r2SCAN meta-GGA predicts that a Ge vacancy near the SiO2 interface with fully relaxed (001)-oriented Si0.25Ge0.75 (9.0 Å into the Si0.25Ge0.75 from interface 2, at a site bonded to 3 Ge + 1 Si) (remark: one site in one model; not converged with the cell's size; the same calculation in HSE06 missed its lab check) has an effective correlation energy U (charge -3) of 0.34 eV. r2SCAN meta-GGA predicts that interstitial H near the interface of ZrO2/SiO2 on Si(001) (1.0 Å into the amorphous ZrO2 from interface 3, the second interface of SiO2 with ZrO2, bonded to 1 O at charge +1, bonded to 2 Zr at charge -1) (remark: one site in one model; the H stays a proton, with its electrons on the stack's own atoms; not converged with the cell's size; its depth differs with its charge; the same calculation in HSE06 missed its lab check) has an effective correlation energy U (charge 0) of -2.88 eV. TASK gives interstitial O near SiO2 on Si-strained Si0.75Ge0.25(110) (0.3 Å into the Si0.75Ge0.25 from interface 1, bonded to 2 Si at charge 0, bonded to 2 Si at charge -2) (remark: one site in one model; its rebonding leaves an atom further out short of a bond; the same calculation in HSE06 missed its lab check) an effective correlation energy U (charge -1) of -3.28 eV. HSE06 hybrid DFT gives a C vacancy near the interface of SiO2 on 4H-SiC(1-100) (5.6 Å into the 4H-SiC from interface 1, at a site bonded to 4 Si) (remark: one site in one model; this method missed its lab check) an effective correlation energy U (charge -1) of 0.08 eV. HSE06 hybrid DFT gives interstitial carbon near the 4H-SiC(0001)/Al2O3 interface (3.6 Å into the 4H-SiC from interface 2, the C face, (000-1), of 4H-SiC against Al2O3, bonded to 1 C + 3 Si at charge +2, bonded to 1 C + 3 Si at charge -2) (remark: one site in one model; includes a wider rearrangement of the stack; not converged with the cell's size; this method missed its lab check) an effective correlation energy U (charge +1) of -0.41 eV, an effective correlation energy U (charge 0) of 1.07 eV and an effective correlation energy U (charge -1) of 0.46 eV. r2SCAN meta-GGA predicts that interstitial O in amorphous Ga-Zn oxide (Ga:Zn = 1:1) (at a site where it rests at charge 0 as a peroxide ion, with O bonded to Ga at 1.92 Å, Ga at 1.93 Å, and O bonded to Zn at 2.04 Å, Zn at 2.13 Å) (remark: a learned potential made the glass; not checked against measurements, and a related check on crystals missed; a single hole may be bound too weakly; one site in one model; may include the glass's own relaxation; includes a lasting rearrangement of the glass; a lower form of another sort isn't counted; the holes would rather be in the valence band) has an effective correlation energy U of -0.72 eV. HISS predicts that interstitial C near the Si(001)/Si4O5N2 interface (0.7 Å into the Si from interface 2, bonded to 1 H + 3 Si at charge +2, bonded to 3 Si at charge -2) (remark: one site in one model; includes a wider rearrangement of the stack; its rebonding leaves an atom further out short of a bond; not converged with the cell's size; the same calculation in HSE06 missed its lab check) has an effective correlation energy U (charge -1) of 0.33 eV. r2SCAN meta-GGA predicts that a near-interface Ge vacancy in Al2O3/Ge(001) (7.6 Å into the Ge from interface 1, the upper (001) face of Ge against Al2O3, at a site bonded to 4 Ge) (remark: one site in one model; a nearby site is lower; a lower state of another sort isn't counted; not converged with the cell's size; the same calculation in HSE06 missed its lab check) has an effective correlation energy U (charge -2) of 0.49 eV. HISS gives interstitial O near the interface of amorphous Al2O3 on amorphous SiO2 (2.6 Å into the amorphous Al2O3 from interface 1, bonded to 1 Al + 1 Si at charge +1, bonded to 1 Al + 1 Si at charge -2) (remark: one site in one model; includes a wider rearrangement of the stack; the defect moves or rebonds away from this site; not converged with the cell's size; its depth differs with its charge; the same calculation in HSE06 missed its lab check) an effective correlation energy U (charge 0) of 0.08 eV. HISS predicts that an O vacancy near the interface of Hf0.5Zr0.5O2 on SiO2 on Si(001) (1.1 Å into the amorphous Hf0.5Zr0.5O2 from interface 2, the first interface of SiO2 with Hf0.5Zr0.5O2, at a site bonded to 1 Hf + 2 Zr) (remark: one site in one model; not converged with the cell's size; a lower structure may be missing; the same calculation in HSE06 missed its lab check) has an effective correlation energy U (charge +1) of 0.07 eV. r2SCAN meta-GGA gives V_Ga near the interface of pseudomorphic Al0.5Ga0.5N on GaN(0001) (3.5 Å into the Al0.5Ga0.5N from interface 2, the N face, (000-1), of GaN against Al0.5Ga0.5N, at a site bonded to 4 N) (remark: one site in one model; the same calculation in HSE06 missed its lab check) an effective correlation energy U (charge -1) of 0.44 eV and an effective correlation energy U (charge -2) of 0.34 eV. HISS predicts that interstitial H near the interface of HfO2 on Ge(001) (0.5 Å into the Ge from interface 2, the lower (001) face of Ge against HfO2, bonded to 1 O at charge +1, bonded to 1 O at charge -1) (remark: one site in one model; the H stays a proton, with its electrons on the stack's own atoms; its depth differs with its charge; the same calculation in HSE06 missed its lab check) has an effective correlation energy U (charge 0) of -5.09 eV. HISS predicts that a Ge vacancy near the interface of HfO2/SiO2 on Si0.75Ge0.25(001) pseudomorphically strained to Si (1.7 Å into the Si0.75Ge0.25 from interface 4, the lower (001) face of Si0.75Ge0.25 against SiO2, at a site bonded to 4 Si) (remark: one site in one model; the defect moves or rebonds away from this site; includes a wider rearrangement of the stack; its rebonding leaves an atom further out short of a bond; not converged with the cell's size; the same calculation in HSE06 missed its lab check) has an effective correlation energy U (charge +1) of -0.63 eV. HISS predicts that H_i near the o-Hf0.5Zr0.5O2(100)/a-Al2O3 interface (0.1 Å into the amorphous Al2O3 from interface 1, bonded to 1 O at charge +1, bonded to 2 Al at charge -1) (remark: one site in one model; the H stays a proton, with its electrons on the stack's own atoms; its depth differs with its charge; the same calculation in HSE06 missed its lab check) has an effective correlation energy U (charge 0) of -2.21 eV. HISS gives O_i near the amorphous-Al2O3/β-Ga2O3(-201) heterointerface (4.2 Å into the β-Ga2O3 from interface 1, bonded to 2 O at charge +2, bonded to 3 Ga at charge -2) (remark: one site in one model; not converged with the cell's size; the same calculation in HSE06 missed its lab check) an effective correlation energy U (charge -1) of -0.86 eV. TASK predicts that interstitial hydrogen near the interface between amorphous HfO2 and the underlying amorphous In2O3 (3.4 Å into the amorphous HfO2 from interface 1, bonded to 1 O at charge +1, bonded to 2 Hf at charge -1) (remark: one site in one model; not converged with the cell's size; its depth differs with its charge; the same calculation in HSE06 missed its lab check) has an effective correlation energy U (charge 0) of -5.13 eV.